Computed values

PBEsol+D3 run on BaZnP (110) (space group #12), slab thickness = 11.7 Å finished: ionization potential = 2.7 eV
DFT-HSE06 run on LaAg₆Al₂ (space group #123), Sn incorporated on the Al sublattice (Sn_Al), 1 of 8 replaced finished: density of states within about 0.4 eV of the Fermi energy = 0.350 states/eV per atom